crystal & space group & method & remark & magnetic moment [μB/atom] \\
\hline
Pd3Rh & I4/mmm & r2SCAN & - & 0.65 \\
CrMn2O6 & P-31m & r2SCAN & the magnetic order is undecided & 0.00 \\
Ba2CuO2I & P21/m & r2SCAN+U+rVV10 & - & 0.00 \\
MnCaGe2O6 & C2/c & r2SCAN+U & - & 0.00 \\
Cs4ZnP2 & R-3m & r2SCAN+U & - & 0.00 \\
Sc3SiTe2 & C2/m & r2SCAN+rVV10 & - & 0.00 \\
LiLaC2N4 & P21/m & r2SCAN & - & 0.00 \\
TaSc3N4 & P2/c & r2SCAN & - & 0.00 \\